DFT-r2SCAN predicts that RuBa<sub>3</sub>P<sub>3</sub> (P-1) has a density of 4.84 g/cm³, an energy above competing phases of 277 meV/atom, a cohesive energy of 4.15 eV/atom and a states at Fermi level of 0.33 per eV per atom.

r2SCAN+rVV10 predicts that GaBiO<sub>3</sub> (Cmc2<sub>1</sub>) has a density of 8.46 g/cm³, an energy above competing phases of 17 meV/atom and a cohesive energy of 4.53 eV/atom.

r2SCAN+rVV10 predicts that OsTm<sub>4</sub>TbTe<sub>4</sub> (P2<sub>1</sub>/m) has a density of 9.10 g/cm³, an energy above competing phases of 9 meV/atom and a states at Fermi level of 0.47 per eV per atom.

r2SCAN+U+rVV10 predicts that SnNi<sub>3</sub>O<sub>5</sub> (Pm) has a density of 6.83 g/cm³ and an energy above competing phases of 36 meV/atom.

DFT-r2SCAN gives Cu<sub>2</sub>NdLiO<sub>4</sub> (P4/mmm) a density of 5.71 g/cm³.

DFT-r2SCAN predicts that La3MoO6 (P63/mcm) has a density of 5.42 g/cm³, an energy above competing phases of 258 meV/atom and a cohesive energy of 6.48 eV/atom.

r2SCAN+rVV10 gives Zn3AlSb3 (P-6m2) a density of 5.66 g/cm³, an energy above competing phases of 232 meV/atom, a cohesive energy of 2.32 eV/atom and a states at Fermi level of 0.21 per eV per atom.

DFT-r2SCAN gives Zn<sub>3</sub>O<sub>2</sub> (P3m1) a density of 5.56 g/cm³, an energy above competing phases of 152 meV/atom, a cohesive energy of 3.18 eV/atom and a states at Fermi level of 0.03 per eV per atom.

DFT-r2SCAN predicts that Ti3CrC (P-4m2) has a density of 4.89 g/cm³, an energy above competing phases of 41 meV/atom, a cohesive energy of 5.44 eV/atom and a states at Fermi level of 0.51 per eV per atom.

DFT-r2SCAN gives ReWTa (I4mm) a density of 18.92 g/cm³, a cohesive energy of 8.04 eV/atom and a states at Fermi level of 0.41 per eV per atom.

DFT-r2SCAN gives TiGe<sub>2</sub>N<sub>4</sub> (P-3m1) a density of 5.16 g/cm³ and a cohesive energy of 5.14 eV/atom.

DFT-r2SCAN gives SrIr5Ge3 (Pnma) a density of 14.16 g/cm³, an energy above competing phases of 78 meV/atom, a cohesive energy of 5.85 eV/atom and a states at Fermi level of 0.37 per eV per atom.

DFT-r2SCAN gives Cu<sub>2</sub>RhSc (P3) a density of 8.11 g/cm³, an energy above competing phases of 29 meV/atom, a cohesive energy of 4.82 eV/atom and a states at Fermi level of 0.28 per eV per atom.

DFT-r2SCAN predicts that WZrBaN<sub>4</sub> (R-3) has a density of 6.14 g/cm³, an energy above competing phases of -22 meV/atom and a cohesive energy of 6.20 eV/atom.

DFT-r2SCAN gives CuY<sub>3</sub>O<sub>5</sub> (P-1) a density of 5.08 g/cm³, an energy above competing phases of 105 meV/atom and a cohesive energy of 6.59 eV/atom.

DFT-r2SCAN gives GaPt<sub>2</sub>IrMn<sub>4</sub> (I-4m2) a density of 12.53 g/cm³, an energy above competing phases of 99 meV/atom, a cohesive energy of 4.77 eV/atom and a states at Fermi level of 0.37 per eV per atom.

DFT-r2SCAN predicts that Fe5Si2B (I4/mcm) has a density of 6.85 g/cm³, an energy above competing phases of 45 meV/atom, a cohesive energy of 5.08 eV/atom and a states at Fermi level of 0.71 per eV per atom.

r2SCAN+rVV10 predicts that MgNiGe3As4 (P63/mmc) has a density of 5.60 g/cm³, an energy above competing phases of 380 meV/atom, a cohesive energy of 3.34 eV/atom and a states at Fermi level of 0.57 per eV per atom.

r2SCAN+rVV10 gives Ge3As2Se3 (R-3m) (no spin) a density of 5.45 g/cm³, a cohesive energy of 3.48 eV/atom and a states at Fermi level of 0.035 per eV per atom.

r2SCAN+rVV10 predicts that In<sub>2</sub>GeSe<sub>2</sub> (Pnma) has a density of 5.33 g/cm³, an energy above competing phases of 40 meV/atom and a cohesive energy of 3.43 eV/atom.

r2SCAN+rVV10 gives Na7BiSn2O10 (C2) a density of 5.21 g/cm³, an energy above competing phases of 43 meV/atom and a cohesive energy of 4.07 eV/atom.

r2SCAN+rVV10 gives HfPt<sub>3</sub>K<sub>2</sub>Te<sub>2</sub>S<sub>4</sub> (C2/m) a density of 6.87 g/cm³ and a cohesive energy of 4.61 eV/atom.

r2SCAN+rVV10 gives Si3BP5 (P1) a density of 2.45 g/cm³, an energy above competing phases of 117 meV/atom and a cohesive energy of 4.40 eV/atom.

DFT-r2SCAN predicts that Ti2TaC (P21/m) (no spin) has a density of 8.17 g/cm³, a cohesive energy of 6.73 eV/atom and a states at Fermi level of 0.601 per eV per atom.